First-principles data

| crystal | space group | case | theory | remark | result |
|---|---|---|---|---|---|
| CoMn2NbO6 | P1 | - | CHGNet 0.3.0 (machine-learned potential) | - | shear modulus (Hill average) 30.60 GPa; Young's modulus (Hill average) 83.50 GPa; Poisson's ratio (Hill average) 0.364; longitudinal speed of sound in a polycrystal 5.275 km/s; transverse speed of sound in a polycrystal 2.438 km/s; elastic Debye temperature 361.9 K |
| Lu-Zn-Sn compound LuZnSn$_{2}$ | P4/nmm | - | PET-OMAD-S (machine-learned potential) | - | shear modulus (Hill average) 30.93 GPa; Young's modulus (Hill average) 81.38 GPa; elastic constant C11 111.8 GPa; elastic constant C12 67.01 GPa; elastic constant C13 52.44 GPa; elastic constant C33 98.83 GPa |
| samarium copper germanide SmCuGe | P4/nmm | - | PET-OMat-S (machine-learned potential) | not the ground state | shear modulus (Hill average) 47.95 GPa; Young's modulus (Hill average) 120.8 GPa; elastic constant C11 146.8 GPa; elastic constant C12 40.86 GPa; elastic constant C13 59.57 GPa; elastic constant C33 139.6 GPa |
| SnGeO$_{4}$ | Cmmm | - | DFT-LDA | - | shear modulus (Hill average) 113.1 GPa; Young's modulus (Hill average) 292.4 GPa; Poisson's ratio (Hill average) 0.293; longitudinal speed of sound in a polycrystal 7.562 km/s; transverse speed of sound in a polycrystal 4.093 km/s |
| Lu-Ag-Cu-Al compound LuAgCuAl | F$\bar{4}$3m | - | PET-OMat-S (machine-learned potential) | - | shear modulus (Hill average) 23.76 GPa; Young's modulus (Hill average) 65.66 GPa; elastic constant C11 115.3 GPa; elastic constant C12 81.46 GPa; elastic constant C44 29.82 GPa; Poisson's ratio (Hill average) 0.382 |
| Y4SeS3 | Cmmm | - | PET-OMAD-S (machine-learned potential) | - | shear modulus (Hill average) 38.84 GPa; Young's modulus (Hill average) 102.5 GPa; Poisson's ratio (Hill average) 0.319; longitudinal speed of sound in a polycrystal 5.276 km/s; transverse speed of sound in a polycrystal 2.718 km/s; elastic Debye temperature 328.7 K |
| InAl$_{4}$PSb$_{4}$ | I$\bar{4}$ | - | SevenNet-l3i5 (machine-learned potential) | - | shear modulus (Hill average) 21.15 GPa; Young's modulus (Hill average) 55.45 GPa; elastic constant C11 73.28 GPa; elastic constant C12 35.06 GPa; elastic constant C13 38.45 GPa; elastic constant C33 69.68 GPa |
| cadmium bismuth oxide CdBi$_{2}$O$_{6}$ | P$\bar{3}$1m | - | MACE-MPA-0 (machine-learned potential) | - | shear modulus (Hill average) 34.55 GPa; Young's modulus (Hill average) 91.83 GPa; elastic constant C11 183.3 GPa; elastic constant C12 102.1 GPa; elastic constant C13 53.66 GPa; elastic constant C33 93.60 GPa |
| Nb-Ag-Au compound Nb$_{6}$AgAu$_{3}$ | Amm2 | - | PET-OMat-S (machine-learned potential) | - | shear modulus (Hill average) 42.34 GPa; Young's modulus (Hill average) 116.5 GPa; Poisson's ratio (Hill average) 0.376; longitudinal speed of sound in a polycrystal 4.294 km/s; transverse speed of sound in a polycrystal 1.914 km/s; elastic Debye temperature 245.1 K |
| HgBe$_{4}$S$_{3}$Se$_{2}$ | Imm2 | - | PET-MAD-S 1.6 (machine-learned potential) | - | shear modulus (Hill average) 46.27 GPa; Young's modulus (Hill average) 116.1 GPa; Poisson's ratio (Hill average) 0.255; longitudinal speed of sound in a polycrystal 5.500 km/s; transverse speed of sound in a polycrystal 3.154 km/s; elastic Debye temperature 401.6 K |
| SbGaF$_{6}$ | R$\bar{3}$ | - | SevenNet-l3i5 (machine-learned potential) | - | shear modulus (Hill average) 21.00 GPa; Young's modulus (Hill average) 44.91 GPa; elastic constant C11 40.59 GPa; elastic constant C12 -10.94 GPa; elastic constant C13 16.31 GPa; elastic constant C33 55.45 GPa |
| titanium indium oxide Ti$_{6}$In$_{2}$O | P$\bar{3}$m1 | started as P-3m1 | MACE-MPA-0 (machine-learned potential) | - | shear modulus (Hill average) 57.45 GPa; Young's modulus (Hill average) 149.3 GPa; elastic constant C11 191.5 GPa; elastic constant C12 91.76 GPa; elastic constant C13 78.74 GPa; elastic constant C33 237.3 GPa |
| C$_{16}$H$_{22}$S$_{8}$ | P$\bar{1}$ | - | r2SCAN+D3(BJ) | - | shear modulus (Hill average) 4.00 GPa; Young's modulus (Hill average) 10.54 GPa; Poisson's ratio (Hill average) 0.317 |
| RbRhS2 | R-3m | - | GGA-PBEsol | - | shear modulus (Hill average) 39.25 GPa; Young's modulus (Hill average) 99.71 GPa; elastic constant C11 154.2 GPa; elastic constant C12 47.32 GPa; elastic constant C13 43.54 GPa |
| mercury cadmium sulfide HgCd$_{6}$S$_{7}$ | R3m | - | PET-OMat-S (machine-learned potential) | - | shear modulus (Hill average) 17.73 GPa; Young's modulus (Hill average) 47.84 GPa; elastic constant C11 77.92 GPa; elastic constant C12 43.71 GPa; elastic constant C13 36.20 GPa; elastic constant C33 86.75 GPa |
| Sr$_{2}$SI$_{2}$ | R$\bar{3}$m | - | rVV10 | - | shear modulus (Hill average) 12.07 GPa; Young's modulus (Hill average) 30.73 GPa; elastic constant C11 46.53 GPa; elastic constant C12 13.54 GPa; elastic constant C13 13.36 GPa |